Compound, Space group, Case, Functional, Remark, Result
hcp cobalt, -, -, LDA (VWN), doubtful, mean Fermi velocity 3.411 10⁵ m/s
Ge2 Si1, "P3m1, no. 156", -, r2SCAN0, -, computed widest gap near the Fermi level 1.965 eV; computed gap between filled and empty levels 1.965 eV
ZrTiGe2, Amm2, "(010) surface, 5.8 Å film", DFT (PBE), -, work function 3.79 eV
alpha-lead(II) oxide, -, "2D sheet, 4-layer-thick film", DFT (LDA), -, cleavage energy 0.33 J/m2
YSc4In3N8, Pm, -, SevenNet-l3i5 (machine-learned potential), -, volume 12.5 Å³/atom
Ge3 Pd5 Pt1, "Amm2, no. 38", -, DFT (PBE), -, volume 15.6 Å³/atom
Ni1 Ru1(110) surface, "P4/mmm, no. 123", t_film = 10.9 Å, DFT (r2SCAN), -, work function 4.89 eV
Co3 Ir1, "Pm-3m, no. 221", -, DFT (LDA), doubtful: it includes the strain energy of another functional's geometry, energy of mixing from Ir and Co in the Fm-3m structure 25.93 meV/atom